Si_C near the 4H-SiC(0001)/Al2O3 interface, Al2O3 on C-face 4H-SiC(000-1), interface 2, 3.2 Å deep in the 4H-SiC, site with 4 Si neighbours by HSE06 hybrid DFT (remark: one site in one model; shallow levels aren't counted) → favored charge state with the Fermi energy at the 4H-SiC VBM 1 e, equilibrium defect charge with EF aligned to the bottom of the conduction band of 4H-SiC -2 e
interstitial O near the interface of SiO2 with the polar 4H-SiC faces, (0001) and (000-1), 3.1 Å into the amorphous SiO2 from interface 1, the Si face, (0001), of 4H-SiC against SiO2, bonded to 1 O + 1 Si at charge 0, bonded to 2 Si at charge -2 by r2SCAN meta-GGA (remark: one site in one model; shallow levels aren't counted) → favored charge state with the Fermi energy at the 4H-SiC VBM 0.00 e, equilibrium defect charge with EF aligned to the bottom of the conduction band of 4H-SiC -2 e